First-principles data

crystal  space group  functional  remark  ΔE_f [eV/atom]
AgAlSnTe4  I-4  PBEsol  -  -0.2
ordered HgSe0.5Te0.5  P3m1, no. 156  r²SCAN  -  -0.2
lithium orthoantimonate  C2/m, no. 12  HSE06  doubtful: it includes the strain energy of another functional's geometry  -1.9
Ta2Ti2N3  I4/mmm, no. 139  LAK  doubtful: it includes the strain energy of another functional's geometry  -1.3
Ga2AgCuSe4  P1, no. 1  PBEsol  -  -0.4
ordered Hf0.5Ti0.5S1.5Se0.5  Cm, no. 8  r²SCAN+D3(BJ)  -  -1.6
Ru2PbS6  P-31m, no. 162  r²SCAN-L  doubtful: it includes the strain energy of another functional's geometry  -0.4
Ti4Ga2GeC  P-3m1  LAK  doubtful: it includes the strain energy of another functional's geometry  -0.5